First-principles data

- Zn$_2$Rh$_4$TiMg (#123), Zn-site Al (site 1 of 2), 1 out of 8: vdW-DF2 DOS within ~0.4 eV of E$_F$ 0.371 states/eV per atom
- IrBaGe$_3$ (#107), Ge-site Si (4-fold site), 1 out of 15: DFT-PBEsol DOS within ~0.4 eV of E$_F$ 0.389 states/eV per atom
- Mg$_3$Ge$_2$ (#96): r2SCAN+SOC DOS within ~0.4 eV of E$_F$ 0.265 states/eV per atom
- Rh2PdSb (I4/mmm): DFT-PBEsol DOS within ~0.4 eV of E$_F$ 0.945 states/eV per atom
- Ga$_4$Ir$_2$Mn (#12): HISS DOS within ~0.4 eV of E$_F$ 0.203 states/eV per atom, spin polarization near the Fermi level -25.59 %, maximum local spin moment 4.105 Bohr magnetons
- Fe$_3$MnHf$_2$ (#166): BEEF-vdW DOS within ~0.4 eV of E$_F$ 0.905 states/eV per atom, spin polarization near the Fermi level 10.57 %, maximum local spin moment 1.782 Bohr magnetons
- Pd$_2$NiPt$_3$Ca$_3$Ge$_6$ (#22): DFT-HSE06 DOS within ~0.4 eV of E$_F$ 0.401 states/eV per atom
- InZrY$_2$O (#123), neutral Y vacancy defect, simulation box of 30 atoms: DFT-r2SCAN DOS within ~0.4 eV of E$_F$ 0.637 states/eV per atom
- PdSe2 (Pa-3), O substituting for Se, 1 in 16: DFT (LDA) DOS within ~0.4 eV of E$_F$ 0.568 states/eV per atom
- CaZn4Al2 (I4/mmm): AM05 DOS within ~0.4 eV of E$_F$ 0.393 states/eV per atom
- Ga$_3$InAs$_3$Sb (#160): DFT-r2SCAN DOS within ~0.4 eV of E$_F$ 0.069 states/eV per atom
- Nb$_3$CN$_2$ (#155), neutral Nb vacancy defect (site 1 of 2), simulation box of 48 atoms: HSE12 DOS within ~0.4 eV of E$_F$ 0.266 states/eV per atom
- AuRh$_2$La$_2$ (#65), neutral Au vacancy defect, simulation box of 25 atoms: DFT-PBEsol DOS within ~0.4 eV of E$_F$ 0.661 states/eV per atom
- SnGe4Si (P1), In substituting for Sn (next to 2 Ge and 2 Si), 1 in 4: DFT-HSE06 DOS within ~0.4 eV of E$_F$ 0.139 states/eV per atom
- Ti$_5$Si$_3$O (#193), neutral O vacancy defect, simulation box of 36 atoms: DFT-HSE06 DOS within ~0.4 eV of E$_F$ 0.396 states/eV per atom
- Sc$_5$Te$_3$ (#193), Sc-site Zr (8-fold site), doped with 5% zirconium: DFT-PBEsol DOS within ~0.4 eV of E$_F$ 0.841 states/eV per atom
- Zn$_3$RuCa$_2$ (#166), Ca-site Sr, 1 out of 8: DFT-r2SCAN DOS within ~0.4 eV of E$_F$ 0.486 states/eV per atom
- AlAu$_2$Y$_3$ (#123): HSE12 DOS within ~0.4 eV of E$_F$ 0.403 states/eV per atom
- Pd3AgCuAu3In4 (P3m1): DFT-r2SCAN DOS within ~0.4 eV of E$_F$ 0.310 states/eV per atom
- SmCoGa5 (P4/mmm): BEEF-vdW (remark: not the ground state) DOS within ~0.4 eV of E$_F$ 1.156 states/eV per atom, spin polarization near the Fermi level 66.11 %, maximum local spin moment 5.398 Bohr magnetons
- Fe$_7$B$_3$ (#186), neutral antisite B on the Fe sublattice (site 1 of 3), simulation box of 40 atoms: OFR2 DOS within ~0.4 eV of E$_F$ 0.671 states/eV per atom, spin polarization near the Fermi level -31.96 %, total spin moment per cell 54.82 Bohr magnetons, maximum local spin moment 2.322 Bohr magnetons
- Zr7SnNb2C4N6 (Cm), far pair: SG4 DOS within ~0.4 eV of E$_F$ 0.292 states/eV per atom
- Pt$_7$Rh$_2$ (#162), neutral Pt vacancy defect (next to 10 Pt and 2 Rh), simulation box of 27 atoms: DFT-PBEsol DOS within ~0.4 eV of E$_F$ 1.493 states/eV per atom
- Zn$_2$CaSrSi$_2$ (#164), neutral Sr vacancy defect, simulation box of 24 atoms: TASK DOS within ~0.4 eV of E$_F$ 0.358 states/eV per atom